one-shot HSE06 on r²SCAN+rVV10 orbitals and geometries predicts that an M-phase (P21/c) Hf0.5Zr0.5O2 (-111) film with 5 layers of metal ions and vacuum on both sides (plane-by-plane Hf/Zr ordering, uncovered surfaces) (remark: not checked against measurements) has a surface energy γ (mean of both faces) of 1.08 J m⁻² and an energy with respect to the bulk monoclinic (P21/c) phase of 297.0 meV per cation.
r²SCAN+rVV10 gives a slab model of the orthorhombic Pca21 HfO2 (110) surface (free-standing, 8 cation layers) (bulk polarization along c, pristine surfaces) (remark: not checked against measurements) a surface energy γ (mean of both faces) of 2.07 J m⁻², an energy with respect to the bulk monoclinic (P21/c) phase of 635.0 meV per cation, an E_rel of the parent crystal (reference: bulk monoclinic P21/c) of 44.8 meV per cation and a vacuum-level difference ΔE_vac between the two sides (absolute value) of 0.00 eV.
r²SCAN on r²SCAN+rVV10 geometries predicts that a free-standing (112) slab of tetragonal (P42/nmc) ZrO2 with 8 cation layers (orientation given for a 3.6 × 3.6 × 5.2 Å bulk cell, each surface carrying 1 adsorbed NH3 per 37 Å²) (remark: not checked against measurements; it may have no barrier to the lower form; only metastable) has a surface energy γ (mean of both faces, relative to the crystal and free NH3 at 0 K) of 1.05 J m⁻², an E_rel w.r.t. monoclinic P21/c bulk and NH3(g) at 0 K of 381.6 meV per cation and a total-energy change on adsorption per NH3 added to the pristine slab (negative if stabilizing) of -1.537 eV.